Computed values

At the LDA level, the Br_Se defect (next to 1 Ga and 3 Zn) in GaZn₂AgSe₄ (space group Pm) (1/16 substitution) (remark: doubtful: it includes the strain energy of another functional's geometry) shows an energy of substitution of 0.50 eV.

At the PBEsol level, Mg substituting for Zn (11-fold site) in LaPt4Zn6 (space group P-6m2) (1 in 18) shows an energy of substitution of -0.40 eV.

According to r2SCAN+rVV10, the Pb_Si defect in alpha-cristobalite SiO₂ (1/8 substitution) has an energy of substitution of 7.75 eV.

According to PBEsol, the Mo_La defect in Cu₂La₂O₅ (space group Pbam) (1/8 substitution) (remark: doubtful) has an energy of substitution of 4.11 eV.

According to LDA, the As_Ge defect (site 1 of 3) in ordered Ge₀.₇₅Si₀.₂₅ (space group Pmma) (1/24 substitution) (remark: doubtful: it includes the strain energy of another functional's geometry) has an energy of substitution of 0.53 eV.

At the r2SCAN+rVV10 level, the Mn_W defect (site 1 of 3) in W₂N₃ (space group Cm) (1/12 substitution) shows an energy of substitution of 1.86 eV.

According to mBEEF, Mo substituting for Ni in delta-Al3Ni2 (space group P-3m1) (1 in 12) (remark: doubtful: it includes the strain energy of another functional's geometry) has an energy of substitution of 3.24 eV.

According to LDA, Al substituting for Hg (next to 1 S and 3 Se) in Cd4Hg2S5Se (space group P3m1) (1 in 6) has an energy of substitution of -1.29 eV.